Computed values

When Al₂PAs [P3m1, #156] (+2.4% (112̄0) biaxial strain) is calculated with GFN1-xTB (tight binding), the volume is 22.2 Å³/atom.

We ran SCAN on dolomite CaMgC₂O₆ [R3̄, #148] (at a pressure of 9 GPa) and found that its calculated direct gap Eg,dir is 6.246 eV.